compound	system	method	remark	result
N(CH<sub>3</sub>)<sub>2</sub>* release from Mo((CH<sub>3</sub>)<sub>3</sub>CN)2(N(CH<sub>3</sub>)<sub>2</sub>)2* to form Mo((CH<sub>3</sub>)<sub>3</sub>CN)2(N(CH<sub>3</sub>)<sub>2</sub>)* on Mo(321) bearing a coadsorbed H layer of 7.8 atoms per nm²	slab cell with a surface area of 1.67 nm²	rev-vdW-DF2	this method missed its lab check on clean surfaces' barriers; the barrier may be far too high, as the path may not begin at the reactant's lowest pose; the saddle has no imaginary mode on a rigid slab	activation barrier relative to the adsorbed reactant 0.38 eV; apparent activation barrier, referenced to the gas-phase reactant -3.74 eV; E<sub>TS</sub>(covered) − E<sub>TS</sub>(clean), both relative to the gas phase 0.69 eV
the reaction Ni(CO)* → Ni* + CO* on Al-terminated Ni2Al3(10-11)	-	optB88-vdW//rev-vdW-DF2	the same calculation in rev-vdW-DF2 missed its lab check	activation barrier relative to the adsorbed reactant 0.89 eV
reaction Ir(EtCp)(chd)* → Ir(cyclo[C(CH2CH2)CHCHCHCH])(chd)* + H* on Ir(100)	chd: 1,3-cyclohexadiene	RPBE//rev-vdW-DF2	an adsorbed state has a lower form, perhaps behind a barrier	activation barrier relative to the adsorbed reactant 1.13 eV
SiH<sub>3</sub>Cl* → SiH<sub>2</sub>Cl* + H* on CoSi(100) (Co/Si-terminated) with 1.3 nm⁻² of preadsorbed N,N'-diisopropylacetamidinate	1.56 nm² cell, iPr-amd: N,N'-diisopropylacetamidinate	RPBE//rev-vdW-DF2	it may split as it lands	activation barrier relative to the adsorbed reactant 0.35 eV
the reaction SiClN(CH3)2* → SiN(CH3)2* + Cl* on Ni/Si-terminated NiSi(010) (axes b < a < c)	-	rev-vdW-DF2	this method missed its lab check	activation barrier relative to the adsorbed reactant 0.71 eV
the reaction CH3CH(CH3)OH* → CH3C(CH3)OH* + H* on Pt(111)	-	r2SCAN+rVV10//rev-vdW-DF2	the same calculation in rev-vdW-DF2 missed its lab check; further bonds break past the saddle	activation barrier relative to the adsorbed reactant 0.53 eV; apparent activation barrier, referenced to the gas-phase reactant -0.42 eV
dissociation of adsorbed AlHBr into AlH* and Br* on Al-terminated ZrAl<sub>3</sub>(110) (D0₂₃ structure)	-	optB88-vdW//rev-vdW-DF2	the same calculation in rev-vdW-DF2 missed its lab check	activation barrier relative to the adsorbed reactant 0.16 eV
elementary step *Al(Me-amd)(C<sub>2</sub>H<sub>5</sub>) → *Al(Me-amd) + *C<sub>2</sub>H<sub>5</sub> over Al/Ru-terminated RuAl(110)	Me-amd: N,N'-dimethylacetamidinate	optB88-vdW//rev-vdW-DF2	the same calculation in rev-vdW-DF2 missed its lab check	activation barrier relative to the adsorbed reactant 0.23 eV
CH<sub>3</sub>CH<sub>2</sub>OH* dissociation to CH<sub>3</sub>CH<sub>2</sub>O* and H* on the Rh(111) surface with 1.9 preadsorbed EtCp ligands per nm²	slab cell with a surface area of 1.57 nm²	rev-vdW-DF2	this method missed its lab check on clean surfaces' barriers	activation barrier relative to the adsorbed reactant 0.61 eV; activation barrier for the back reaction starting from separately adsorbed products 0.78 eV
Al(C<sub>2</sub>H<sub>5</sub>)I<sub>2</sub>* → Al(C<sub>2</sub>H<sub>5</sub>)I* + I* on θ-CuAl<sub>2</sub>(101) (Al/Cu-terminated)	-	r2SCAN+rVV10//rev-vdW-DF2	the same calculation in rev-vdW-DF2 missed its lab check; the top lies below the separated reactants or products	activation barrier relative to the adsorbed reactant -0.01 eV; apparent activation barrier, referenced to the gas-phase reactant -2.10 eV
reaction TiCp2* → Ti(Cp)* + (Cp)* on Si-terminated C49-TiSi2(021) (axes a < c < b)	-	optB88-vdW//rev-vdW-DF2	the same calculation in rev-vdW-DF2 missed its lab check; the surface itself rearranges	activation barrier relative to the adsorbed reactant 0.78 eV
the reaction Ru(chd)(CO)3* → Ru(chd)(CO)2* + CO* on Ru(10-15) precovered with 5.9 NH per nm²	1.69 nm² cell, chd: 1,3-cyclohexadiene	r2SCAN+rVV10//rev-vdW-DF2	the same calculation in rev-vdW-DF2 missed its lab check on clean surfaces' barriers; the layer rearranges into a higher form than its reference, and a lower one may exist; an adsorbed state may be short-lived; the search may have missed a lower arrangement of the layer	activation barrier relative to the adsorbed reactant 0.19 eV
reaction SiH* → H* + Si* on Si/Ti-terminated Ti5Si3(0001)	-	optB88-vdW//rev-vdW-DF2	the same calculation in rev-vdW-DF2 missed its lab check; the program warned about an electronic state; the barrier may be too low, as DFT didn't follow the whole path	activation barrier relative to the adsorbed reactant 0.27 eV
dissociation of adsorbed CCHCC into adsorbed CCHC and adsorbed carbon on the Si-terminated HfSi(210) surface (axis setting b < c < a)	-	optB88-vdW//rev-vdW-DF2	the same calculation in rev-vdW-DF2 missed its lab check	activation barrier relative to the adsorbed reactant 1.26 eV
the reaction SiH2Cl2* → SiHCl2* + H* on Si-terminated NiSi2(111) precovered with 5.2 CH2CHCH2 per nm²	1.15 nm² cell	r2SCAN+rVV10//rev-vdW-DF2	the same calculation in rev-vdW-DF2 missed its lab check on clean surfaces' barriers; the surface itself rearranges; the layer has a lower arrangement that the search missed; the barrier may be too high, as the path starts above the reactants' lowest state; the layer rearranges into a higher form than its reference, and a lower one may exist; the search may have missed a lower arrangement of the layer	activation barrier relative to the adsorbed reactant 1.72 eV; activation barrier for the back reaction starting from separately adsorbed products 2.03 eV
decomposition of chemisorbed or physisorbed Hf(NH<sub>3</sub>)Cl to surface-bound Hf(NH<sub>3</sub>) and Cl on Hf/N-terminated HfN(100)	-	r2SCAN+rVV10//rev-vdW-DF2	the same calculation in rev-vdW-DF2 missed its lab check	activation barrier relative to the adsorbed reactant 0.64 eV
the reaction CH3* → CH2* + H* on Si-terminated NbSi2(10-12) precovered with 11.7 Si per nm²	1.53 nm² cell	rev-vdW-DF2	this method missed its lab check on clean surfaces' barriers; the layer has a lower arrangement that the search missed	activation barrier relative to the adsorbed reactant 1.78 eV; activation barrier for the back reaction starting from separately adsorbed products 1.84 eV; E<sub>TS</sub>(covered) − E<sub>TS</sub>(clean), both relative to the gas phase 0.56 eV
MoI<sub>4</sub>* → MoI<sub>3</sub>* + I* over Si-terminated tetragonal MoSi<sub>2</sub>(112) in the presence of 6.5 CH<sub>3</sub> per nm²	slab cell with a surface area of 1.24 nm²	optB88-vdW//rev-vdW-DF2	the same calculation in rev-vdW-DF2 missed its lab check on clean surfaces' barriers; the surface itself rearranges; the layer has a lower arrangement that the search missed; the barrier may be far too high, as the path may not begin at the reactant's lowest pose; the layer rearranges into a higher form than its reference, and a lower one may exist; close to its periodic image, so may depend on the cell's size; may include a further rebuilding of the surface; getting through the layer probably has a higher barrier	activation barrier relative to the adsorbed reactant 1.06 eV
dissociation of SiCl<sub>4</sub>* into SiCl<sub>3</sub>* and Cl* on the Si-terminated CoSi<sub>2</sub>(111) surface precovered with 16.1 Si atoms/nm²	slab cell with a surface area of 1.12 nm²	optB88-vdW//rev-vdW-DF2	the same calculation in rev-vdW-DF2 missed its lab check on clean surfaces' barriers	activation barrier relative to the adsorbed reactant 0.76 eV; apparent activation barrier, referenced to the gas-phase reactant 0.28 eV
reaction CH3C(CH2)CH2* → tmm* + H* on Al-terminated NiAl(100)	tmm: trimethylenemethane	rev-vdW-DF2	this method missed its lab check	activation barrier relative to the adsorbed reactant 0.82 eV
SiHBr<sub>2</sub>* → SiBr<sub>2</sub>* + H* on the Sc/Si-terminated ScSi(010) surface (lattice constants c < a < b)	-	r2SCAN+rVV10//rev-vdW-DF2	the same calculation in rev-vdW-DF2 missed its lab check; an adsorbate has partly split; only an estimate, as no saddle converged	activation barrier relative to the adsorbed reactant 0.28 eV
reaction OH* → H* + O* on Ru/Si-terminated CsCl-type RuSi(110) precovered with 13.4 O per nm²	slab cell with a surface area of 0.97 nm²	RPBE//rev-vdW-DF2	the surface itself rearranges; the layer rearranges into a lower form than its reference; the layer has a lower arrangement that the search missed; the barrier may be too high, as the path starts above the reactants' lowest state; counts from the reactant's rearranged layer; the top may be too high, as its layer is in a higher form than the reactant's; may include a further rebuilding of the surface	activation barrier relative to the adsorbed reactant 1.99 eV
the reaction CCC* → C2* + C* on Al/Cu-terminated η2-CuAl(001) (axes b < c < a)	-	RPBE//rev-vdW-DF2	-	activation barrier relative to the adsorbed reactant 1.09 eV
the reaction Si3H8* → SiH3SiH2* + SiH3* on Si-terminated TaSi2(10-12) precovered with 7.9 Br per nm²	1.53 nm² cell	r2SCAN+rVV10//rev-vdW-DF2	the same calculation in rev-vdW-DF2 missed its lab check on clean surfaces' barriers; the surface itself rearranges; an adsorbed state may be short-lived; it may split as it lands; the layer has a lower arrangement that the search missed; the layer rearranges into a higher form than its reference, and a lower one may exist; may include a further rebuilding of the surface; only an estimate, as no saddle converged	activation barrier relative to the adsorbed reactant 2.80 eV